Computed values

Formula & System & Functional & Remark & ΔG at 25 °C from the lower to the upper of the two points defining the ωB97M-V barrier [kJ mol⁻¹] \\
\hline
splitting of Si(OH)$_{3}$–CH$_{3}$ (a cluster mimicking low-k organosilica) at the Si–C bond by HF under aqueous conditions & 6 additional explicit water molecules, 1 M etchant, associative mechanism & B3LYP-D4/C-PCM & this method missed its lab check & 190.4 \\
combined attack of HF and H$_{3}$O⁺ in water that cleaves the Sn–N bond of the oxidized tin nitride surface model Sn(OH)$_{3}$-NHSn(OH)$_{3}$ & 3 additional explicit water molecules, 1 M preassociated etchant, incoming ligand binds to the metal first & B3LYP-D4/C-PCM & this method missed its lab check; the metal has fewer neighbors than in many solids, so may react far more easily than its film; the metal may hold too few waters; ωB97M-V's barriers on metals are below measured ones; forms with a further bridge, which can be much lower, were left out & 80.9 \\